the (010) TaNbP2 surface (space group Pc) (t_film = 14.1 Å) was studied in GGA-PBE, where its E_vac − E_VBM equals 4.09 eV.
the (110) 3C-carborundum surface (H-terminated 9.3 Å slab) was studied in PBE0@PBE, where its E_vac − E_VBM equals 6.05 eV.
Within GGA-PBEsol, the (11-20) CdSnS3 surface (space group R-3) (t_film = 13.2 Å) is found to have an E_vac − E_VBM of 6.35 eV.
Within GGA-PBEsol, the (11-20) surface of MgZnSe2 (space group P3m1) (6.1 Å film) is found to have an E_vac − E_VBM of 5.97 eV.
Within r²SCAN, the (110) xenotime yttrium(III) phosphate surface (space group I4_1/amd) (t_film = 9.7 Å) is found to have an E_vac − E_VBM of 7.67 eV.
the (11-20) PdTeSe surface (space group P3m1) (t_film = 3.9 Å) was studied in r²SCAN, where its E_vac − E_VBM equals 4.79 eV.
the (0001) ilmenite cadmium metastannate surface (t_film = 19.7 Å) was studied in GGA-PBE, where its E_vac − E_VBM equals 6.14 eV.
The (010) surface of SnSiO4 (space group Cmmm) (13.0 Å film) was studied in HSE06@PBE, where its E_vac − E_VBM equals 8.62 eV.
the (11-20) delafossite copper(I) gallium oxide surface (space group R-3m) (t_film = 7.4 Å) was studied in optB88-vdW, where its E_vac − E_VBM equals 4.90 eV.
Within PBEsol+U, a (10-10)-cut slab of zinc monosulfide (ZnS) (thickness ≈ 10 Å) is found to have an E_vac − E_VBM of 6.26 eV.
A sheet of SiH (space group P-3m1) (1 layer) was studied in PBE0@PBE, where its E_vac − E_VBM equals 5.86 eV.
the (11-20) LiNbO3-type lithium metatantalate surface (t_film = 5.1 Å) was studied in GGA-PBEsol, where its E_vac − E_VBM equals 6.35 eV.